{"formula": "amorphous SiO2 with 4.1 OH per nm²", "case": "reaction O-H* + InCp → O-In* + CpH (InCp = (cyclopentadienyl)indium), 1.45 nm² cell", "xc": "r2SCAN+rVV10", "remark": "this method missed its lab check on barriers; one patch of a glass that a learned potential made; the slab has a lower form", "transition-state energy referenced to the reactants at infinite separation [eV]": 0.00}
{"formula": "amorphous Si3N4 with 4.3 NH2 and 4.3 NH per nm²", "case": "reaction N-[C6H12BO2]* + MoO2Cl2 → N-MoOCl2(O[C6H12BO2])* at a full inhibitor layer of pinacolborane (bound by HBpin + H* → BC6H12O2* + H2; 1.7 per nm²), less one molecule per cell,, 1.16 nm² cell", "xc": "rev-vdW-DF2//r2SCAN+rVV10", "remark": "not checked against measurements; its edge-sharing tetrahedra may be unusually reactive; one patch of a glass that a learned potential made; the slab has a lower form", "transition-state energy referenced to the reactants at infinite separation [eV]": 0.89, "activation barrier from the adsorbed state [eV]": 2.17, "E(adsorbed products) − E(separated reactants) [eV]": -0.93}